DFT results

According to r²SCAN+rVV10, a nonpolar o-phase (Pbcn) Hf0.5Zr0.5O2 (011) film with 3 layers of metal ions and vacuum on both sides (clean slab, Hf and Zr on alternating planes, indexed to a 4.9 × 5.7 × 5.2 Å bulk cell) (remark: not checked against measurements; it may have no barrier to the lower form; only metastable) has a layer-averaged cation Bader charge (cation layer 1, numbered from the side with the higher vacuum level) of 2.55 e, a layer-averaged cation Bader charge (cation layer 2, numbered from the side with the higher vacuum level) of 2.62 e and a layer-averaged cation Bader charge (cation layer 3, numbered from the side with the higher vacuum level) of 2.51 e.
At the r²SCAN+rVV10 level, a free-standing (112) film of 8 cation layers cut from tetragonal (P42/nmc) ZrO2 (indexed on a 3.6 × 3.6 × 5.2 Å cell, with 1 × (O replaced by NH) on each face per 37 Å² cell) (remark: not checked against measurements; it may have no barrier to the lower form; only metastable) shows a mean Bader charge of the cations in cation layer 1, counted inward from the surface and averaged over the two faces of 2.58 e, a mean Bader charge of the cations in cation layer 2, counted inward from the surface and averaged over the two faces of 2.66 e, a mean Bader charge of the cations in cation layer 3, counted inward from the surface and averaged over the two faces of 2.69 e and a mean Bader charge of the cations in cation layer 4, counted inward from the surface and averaged over the two faces of 2.69 e.
According to r²SCAN+rVV10, a free-standing (001) film of 12 cation layers cut from polar orthorhombic (Pca21) HfO2 (polar axis c, with 2 H2O taken up on each face and 1 × (H⁺ taken off on the positive face and H⁺ added on the negative face) per 26 Å² cell) (remark: not checked against measurements) has a mean cation Bader charge Q_B in cation layer 1 from the positively polarised surface of 2.67 e, a mean cation Bader charge Q_B in cation layer 2 from the positively polarised surface of 2.66 e, a mean cation Bader charge Q_B in cation layer 3 from the positively polarised surface of 2.66 e, a mean cation Bader charge Q_B in cation layer 4 from the positively polarised surface of 2.66 e, a mean cation Bader charge Q_B in cation layer 5 from the positively polarised surface of 2.66 e and a mean cation Bader charge Q_B in cation layer 6 from the positively polarised surface of 2.66 e.